Mg6NiPt5 (space group Cmmm) / r²SCAN / average Bader charge of Mg: 1.61 e / average Bader charge of Ni: -0.82 e / average Bader charge of Pt: -1.77 e
C2H4Li2N2O6S (space group P21/c) / r2SCAN+rVV10 / compression modulus: 40 GPa
Fe17O18 (space group P-1) / r2SCAN+U / mean Bader atomic volume of iron: 9.0 Å3 / mean Bader atomic volume of oxygen: 11.6 Å3
InAsO3 (space group Pnma) / HSE / theoretical minimum direct energy gap: 3.47 eV / bandgap calculated with spin–orbit coupling (SOC): 3.32 eV